{"formula": "In3SeF7", "case": "O substituting for F (site 1 of 3) in a sheet, 1 of 21 replaced", "xc": "SevenNet-0 (machine-learned potential)", "substitution energy [eV]": 1.1}
{"formula": "Sr2RuRhSi2", "sg": "P-4m2", "case": "neutral B interstitial, 24-atom cell", "xc": "r²SCAN", "density of states within about 0.4 eV of the Fermi level [states/eV per atom]": 0.415}
{"formula": "TiMgF6", "sg": "P-31c", "case": "Bi substituting for Ti, 1 of 6 replaced", "xc": "r²SCAN", "net spin moment of the cell [μB]": 1, "largest spin moment on one atom [μB]": 0.244}
{"formula": "GaCdSbSe", "sg": "R3m", "case": "(11-20) surface plane, 15.1 Å slab", "xc": "HSE06", "ionization potential [eV]": 5.3}
{"formula": "Hf6NiSi2", "sg": "P-62m", "case": "Al substituting for Si, 1 in 6", "xc": "GGA-PBEsol", "density of states within about 0.4 eV of the Fermi level [states/eV per atom]": 0.858}
{"formula": "Ru2ZrBa3O9", "sg": "P6_3/mmc", "case": "Cr substituting for Ru, 1 of 4 replaced", "xc": "r²SCAN", "spin polarisation near the Fermi level [%]": -3.75, "largest spin moment on one atom [μB]": 2.255}
{"formula": "Ba2NbSnO6", "sg": "Fm-3m", "xc": "SevenNet-0 (machine-learned potential)", "energy of formation [eV per atom]": -2.5}
{"formula": "Ag2CuSnS4", "sg": "I-4", "case": "In substituting for Sn, 1 in 4", "xc": "r²SCAN+D3(BJ)-ATM", "substitution energy [eV]": 0.1}